Simulation summary

When monoclinic Ge2Si4Ta2Ti [No. 5] is calculated with MACE-MPA-0 (machine-learned potential), the minimum optical phonon frequency ω_min at the Γ point (imaginary modes negative) is 112.8 1/cm.